With GGA-PBEsol, we obtain for NpIr2Ge2 in I4/mmm a lowest ω_opt(Γ) (< 0 if imaginary) of 90.27 cm^-1. Calculations on Nb6W in C2/m with PET-OMat-S (machine-learned potential) yield a formation enthalpy of 0.00 eV per atom. Calculations on ScPd5Al4 in P4/mmm with GGA-PBEsol yield a density of states N(E) averaged over approximately E_F ± 0.2 eV of 0.431 states/eV per atom. With r2SCAN meta-GGA, we obtain for Pb2HfTiO6 in Fm-3m a calculated smallest direct gap of 2.965 eV. With MACE-MPA-0+D3(BJ) (machine-learned potential), we obtain for CaLa2O4 in Fd-3m an atomic volume of 18.5 A^3/atom. With WC, we obtain for Au2Cu in Fmmm (chemically ordered, I4/mmm) a density of states N(E) averaged over approximately E_F ± 0.4 eV of 0.288 states/eV per atom. With HSE06 hybrid DFT, we obtain for ZnAl2SnO6 in R3 (R3 site ordering, fraction of unlike pairs = 23%) a theoretical density of 5.617 g cm⁻³, an average nearest-neighbor distance of 1.928 Å, an a-axis lattice constant of 5.040 Å and a lattice constant c of 26.93 Å. Calculations on CdSnZn2Te4 in I-4 with LMBJ yield a calculated band gap of 1.01 eV. Calculations on Ba2BiBr in R-3m ((0001) in-plane biaxial strain of -3%, no out-of-plane cell relaxation) with GGA-PBEsol (remark: doubtful: two programs disagree under PBEsol) yield an energy difference ΔE with respect to the unstrained lattice of 15.24 meV per atom. With RS-DDH, we obtain for CdSiP2 (cadmium silicon phosphide) in I-42d (+1.5% isotropic strain within the (001) plane) a calculated smallest direct gap of 1.804 eV. Experimentally, unstrained CdSiP2 (chalcopyrite, I-42d) has a smallest direct gap of 2.71 eV (90 K, thermoreflectance). Calculations on C2H6N4Se2 in P2_1/c (P = 4.5 GPa) with BEEF-vdW yield a harmonic mean of the directional hole effective masses of 1.515 m0. Calculations on MgHgCd2Te4 in R3m with GGA-PBEsol yield an effective mass of electrons of 0.04 m0.